Simulation summary

monoclinic Mo<sub>4</sub>Ti<sub>2</sub>Si<sub>5</sub> (#15), As<sub>Si</sub> (next to 6 Mo, 3 Si and 1 Ti), 1 in 20 by r²SCAN -> D(E) averaged from about 0.4 eV below to about 0.4 eV above E<sub>F</sub> 0.593 states/eV per atom
SnGe3 (R3m), neutral Sn-on-Ge antisite (site 6 of 6), 32-atom cell by DFT-LDA -> D(E) averaged from about 0.4 eV below to about 0.4 eV above E<sub>F</sub> 0.084 states/eV per atom
hexagonal SnCu<sub>3</sub> (#194) by DFT-LDA -> D(E) averaged from about 0.4 eV below to about 0.4 eV above E<sub>F</sub> 0.257 states/eV per atom
trigonal HfMnAs<sub>2</sub> (#164), P<sub>As</sub> (next to 6 Hf), 25% P by r²SCAN -> D(E) averaged from about 0.4 eV below to about 0.4 eV above E<sub>F</sub> 0.307 states/eV per atom, spin polarization near the Fermi level 2.44 %, net spin magnetisation per cell 8.173 Bohr magnetons, largest local magnetic moment (spin contribution) 4.093 Bohr magnetons
hexagonal Mo<sub>3</sub>NbC<sub>2</sub>N<sub>2</sub> (#187), V<sub>N</sub><sup>×</sup>, 32-atom cell by r²SCAN -> D(E) averaged from about 0.4 eV below to about 0.4 eV above E<sub>F</sub> 0.308 states/eV per atom
trigonal Sn<sub>2</sub>Ir<sub>2</sub>Zn (#164) by r²SCAN -> D(E) averaged from about 0.4 eV below to about 0.4 eV above E<sub>F</sub> 0.374 states/eV per atom
orthorhombic CoNbAs (#62), V<sub>Nb</sub><sup>×</sup>, 24-atom cell by r²SCAN -> D(E) averaged from about 0.4 eV below to about 0.4 eV above E<sub>F</sub> 0.629 states/eV per atom
PbO2 (Pnma), Cu substituting for Pb, 1 in 8 by r²SCAN -> D(E) averaged from about 0.4 eV below to about 0.4 eV above E<sub>F</sub> 0.278 states/eV per atom, spin polarization near the Fermi level 4.64 %, net spin magnetisation per cell 1.01 Bohr magnetons, largest local magnetic moment (spin contribution) 0.455 Bohr magnetons
monoclinic AuPd<sub>8</sub>Sr<sub>3</sub> (#12), Pd<sub>Sr</sub><sup>×</sup> (16-fold site), 36-atom cell by r2SCAN+SOC -> D(E) averaged from about 0.4 eV below to about 0.4 eV above E<sub>F</sub> 0.714 states/eV per atom
tetragonal Al<sub>3</sub>Co<sub>4</sub>Hf (#123) by r2SCAN+rVV10 -> D(E) averaged from about 0.4 eV below to about 0.4 eV above E<sub>F</sub> 0.402 states/eV per atom, spin polarization near the Fermi level 45.86 %, largest local magnetic moment (spin contribution) 0.553 Bohr magnetons
C15 Co<sub>2</sub>Ti (#227), Ir<sub>Co</sub>, 1 in 16 by AM05 -> D(E) averaged from about 0.4 eV below to about 0.4 eV above E<sub>F</sub> 1.429 states/eV per atom
Hf4TiC2N3 (Immm), P substituting for C, 1 in 6 by SOGGA -> D(E) averaged from about 0.4 eV below to about 0.4 eV above E<sub>F</sub> 0.329 states/eV per atom